First-principles data

Formula; System; Functional; Remark; Segregation energy from the same defect in bulk TiSi2 (negative if bound) [eV]
diffusion of the pair of substitutional Cl and a vacancy on Si sites along the (011) twin boundary in C54 TiSi2; a < b < c; RPBE; not checked against measurements; -1.07